According to r²SCAN+rVV10, the (010) surface of TiW2AgAl5 (Fmm2) (6.7 Å film) has a density of states within about 0.2 eV of the Fermi level of 0.787 states/eV per atom.
At the DFT (PBEsol) level, a (010)-oriented film of Mn₂Rh₃Ge (thickness ≈ 13 Å, indices referred to the ordered cell, Cr substituted for the outermost Mn) shows a density of states within about 0.2 eV of the Fermi level of 0.774 states/eV per atom, a spin polarisation near the Fermi level of 58.69 % and a largest spin moment on one atom of 3.661 μB.